r2SCAN run on (103)-oriented Gd2Fe3Ni7 surface in C2/m finished: surface energy = 2.0 J/m²
r2SCAN+rVV10 run on Cu3Ge5P6 in I-43m finished: density = 4.99 g/cm³, energy above competing phases = 84 meV/atom, cohesive energy = 3.89 eV/atom